{"formula": "tetragonal thallium gallium telluride (TlGaTe₂)", "sg": "I4/mcm", "xc": "DFT-r2SCAN", "magnetization M [μB/atom]": 0.00}
{"formula": "monoclinic Zn₂Zr₄O", "sg": "C2/m", "xc": "DFT-r2SCAN", "magnetization M [μB/atom]": 0.00}
{"formula": "pilsenite (Bi₄Te₃)", "sg": "R3̄m", "xc": "DFT (LDA)", "magnetization M [μB/atom]": 0.00}
{"formula": "rhombohedral Ga₄Co₈Fe₃Sc", "sg": "R3̄m", "xc": "DFT-r2SCAN", "magnetization M [μB/atom]": 0.99}
{"formula": "cubic SnLa₃I₃", "sg": "I4₁32", "xc": "r²SCAN+rVV10", "magnetization M [μB/atom]": 0.00}
{"formula": "FeGaSi", "sg": "Fddd", "xc": "DFT-r2SCAN", "magnetization M [μB/atom]": 0.47}
{"formula": "triclinic Mn₇P₆O₂₄", "sg": "P1̄", "xc": "r²SCAN+U", "remark": "the magnetic order is undecided", "magnetization M [μB/atom]": 0.57}
{"formula": "antifluorite Rb2Se", "sg": "Fm-3m", "xc": "DFT-r2SCAN", "magnetization M [μB/atom]": 0.00}
{"formula": "tetragonal MgNa₂GeO₄", "sg": "I4̄", "xc": "DFT-r2SCAN", "magnetization M [μB/atom]": 0.00}
{"formula": "monoclinic V₂MnAg₂SrO₈", "sg": "C2/c", "xc": "DFT-HSE06", "magnetization M [μB/atom]": 0.36}
{"formula": "tetragonal AuPd₃Eu₂Ge₄", "sg": "P4̄m2", "xc": "DFT-r2SCAN", "magnetization M [μB/atom]": 0.00}
{"formula": "hexagonal Sn₄MnTi", "sg": "P6₂22", "xc": "DFT-r2SCAN", "magnetization M [μB/atom]": 0.50}
{"formula": "orthorhombic CdHg₂Te₂S", "sg": "Imm2", "xc": "r²SCAN+rVV10", "magnetization M [μB/atom]": 0.00}
{"formula": "orthorhombic SnCu₂Th₂", "sg": "Cmmm", "xc": "r²SCAN+rVV10", "magnetization M [μB/atom]": 0.00}
{"formula": "cubic IrCr₂", "sg": "Fd3̄m", "xc": "DFT-r2SCAN", "magnetization M [μB/atom]": 0.00}
{"formula": "orthorhombic La₂Te₅", "sg": "Cmcm", "xc": "r²SCAN+rVV10", "magnetization M [μB/atom]": 0.00}